Calculated properties

Ta3NbMo2C6 (P3m1) by r2SCAN => theoretical density 11.44 g/cc, average nearest-neighbour interatomic distance 2.209 Å, lattice constant a 3.140 Å, c-axis length 15.30 Å, Mo-site bond length averaged over the 6 nearest neighbours 2.210 Å
InAlGa2PSb3 (Cm) by r2SCAN => theoretical density 5.009 g/cc, average nearest-neighbour interatomic distance 2.542 Å, lattice constant a 8.607 Å, lattice parameter b 8.572 Å, c-axis length 6.089 Å, conventional unit cell angle β 90.25 °